Computed values

Task: estimate the LAK with a full core hole on r2SCAN geometries result for an O atom (neighbours Ga at 1.84 Å (which has 4 O), Ga at 1.90 Å (4 O), Ga at 1.93 Å (4 O); 3.87 Å from the defect) at an O vacancy (charge +2; the missing O was bonded to 2 In and 1 Ga; nearest metals Ga at 2.2 Å, In at 2.5 Å, Ga at 2.5 Å, In at 2.9 Å and In at 3.5 Å) in amorphous indium-gallium oxide (1:2 In:Ga) (remark: such values missed their lab check; a learned potential made the glass).
Answer: oxygen K-edge absorption threshold shift ΔE relative to the same atom in the absence of the defect 0.54 eV and O K-edge NEXAFS centroid shift referenced to the same atom without the defect -0.09 eV

Q: What does r2SCAN with half a core hole give for an O atom (of a hydroxyl; neighbours Ga at 1.89 Å (which has 4 O), Zn at 2.10 Å (5 O), Zn at 2.21 Å (4 O); H at 0.977 Å; 0.98 Å from the defect) at interstitial H (charge +1; as a hydroxyl; nearest metals Zn at 2.3 Å, Ga at 2.5 Å, Ga at 2.6 Å, Zn at 2.7 Å and Ga at 3.1 Å) in non-crystalline In–Ga–Zn oxide with [In]:[Ga]:[Zn] = 1:3:6 (remark: such values missed their lab check; a learned potential made the glass)?
A: The oxygen K-edge absorption threshold shift ΔE relative to the same atom in the absence of the defect is 2.33 eV and the O K-edge NEXAFS centroid shift referenced to the same atom without the defect is 1.13 eV.

Q: What does r2SCAN with a full core hole give for an O atom (neighbours Zn at 1.93 Å (which has 3 O), In at 2.11 Å (5 O), In at 2.14 Å (5 O); 3.42 Å from the defect) at an O vacancy (charge +2; the missing O was bonded to 2 Ga and 1 Zn; nearest metals Ga at 2.2 Å, Zn at 2.3 Å, Ga at 2.6 Å, Zn at 3.0 Å and Ga at 3.3 Å) in low-density a-InGaZnO4 model with ρ = 5.24 g·cm⁻³ (remark: such values missed their lab check; a learned potential made the glass; the structure isn't a minimum in HSE06; includes a lasting rearrangement of the glass)?
A: The oxygen K-edge absorption threshold shift ΔE relative to the same atom in the absence of the defect is -0.47 eV and the O K-edge NEXAFS centroid shift referenced to the same atom without the defect is 0.15 eV.

Task: estimate the r2SCAN with a full core hole result for an O atom (neighbours Ga at 1.91 Å (which has 4 O), Zn at 2.08 Å (4 O), In at 2.25 Å (5 O), In at 2.31 Å (5 O); 2.26 Å from the defect) at an O vacancy (charge +2; the missing O was bonded to 1 In and 2 Ga; nearest metals In at 2.2 Å, Ga at 2.2 Å, Ga at 2.3 Å, In at 3.4 Å and Zn at 3.4 Å) in non-crystalline In–Ga–Zn oxide with [In]:[Ga]:[Zn] = 2:3:1 (remark: such values missed their lab check; a learned potential made the glass).
Answer: oxygen K-edge absorption threshold shift ΔE relative to the same atom in the absence of the defect 0.23 eV and O K-edge NEXAFS centroid shift referenced to the same atom without the defect -0.57 eV

Q: What does r2SCAN with a full core hole give for the O atom (of those within 4 Å) whose 1s level changes most at an O vacancy (charge +2) in amorphous In-Ga-Zn oxide (In:Ga:Zn = 3:2:1) (remark: such values missed their lab check; a learned potential made the glass; some sites aren't minima in HSE06; some sites include a lasting rearrangement of the glass)?
A: The site-averaged O K-edge onset shift ΔE_onset (36 sites, relative to the same atom in the defect-free cell) is -0.20 eV, the minimum signed shift among 36 sites of the O K-edge NEXAFS onset from that of the same atom in the defect-free cell is -1.77 eV, the O K-edge absorption onset shift relative to the same atom without the defect, maximum over 36 sites is 0.84 eV, the 1σ dispersion of the change in onset position of the oxygen K absorption edge over 36 sites is 0.52 eV, the avg. O K-edge XAS ΔE_onset (4 sites bonded to 2 In + 1 Ga, ref. same atom without defect) is -0.31 eV and the ΔE_onset(O K-edge), defect minus pristine at the same atom, mean of 5 sites bonded to 2 In, 1 Ga and 1 Zn is 0.01 eV.

Q: What does r2SCAN with a full core hole give for an O atom (of a hydroxyl; neighbours In at 2.14 Å (which has 6 O), In at 2.31 Å (6 O), In at 2.46 Å (6 O); H at 0.977 Å; 0.98 Å from the defect) at interstitial H (charge +1; as a hydroxyl; nearest metals In at 2.6 Å, In at 2.7 Å, In at 2.8 Å, Ga at 2.8 Å and In at 2.9 Å) in non-crystalline In–Ga–Zn oxide with [In]:[Ga]:[Zn] = 3:1:2 (remark: such values missed their lab check; a learned potential made the glass)?
A: The oxygen K-edge absorption threshold shift ΔE relative to the same atom in the absence of the defect is 2.07 eV and the O K-edge NEXAFS centroid shift referenced to the same atom without the defect is 1.09 eV.

Q: What does r2SCAN with half a core hole give for an O atom (of a hydroxyl; neighbours In at 2.10 Å (which has 5 O), In at 2.27 Å (6 O); H at 0.981 Å; 0.98 Å from the defect) at interstitial H (charge +1; as a hydroxyl; nearest metals In at 2.6 Å, In at 2.6 Å, In at 2.6 Å, In at 2.7 Å and In at 2.8 Å) in non-crystalline In2O3 (remark: such values missed their lab check; a learned potential made the glass)?
A: The oxygen K-edge absorption threshold shift ΔE relative to the same atom in the absence of the defect is 1.74 eV and the O K-edge NEXAFS centroid shift referenced to the same atom without the defect is 1.72 eV.

Task: estimate the LAK with a full core hole on r2SCAN geometries result for an O atom (neighbours Ga at 1.91 Å (which has 4 O), In at 2.25 Å (5 O), In at 2.26 Å (5 O), In at 2.53 Å (6 O); 3.18 Å from the defect) at an O vacancy (charge +2; the missing O was bonded to 2 In and 2 Ga; nearest metals Ga at 2.3 Å, In at 2.3 Å, Ga at 2.4 Å, In at 2.6 Å and Ga at 3.4 Å) in amorphous indium-gallium oxide (3:1 In:Ga) (remark: such values missed their lab check; a learned potential made the glass; includes a lasting rearrangement of the glass).
Answer: oxygen K-edge absorption threshold shift ΔE relative to the same atom in the absence of the defect 0.61 eV and O K-edge NEXAFS centroid shift referenced to the same atom without the defect -0.24 eV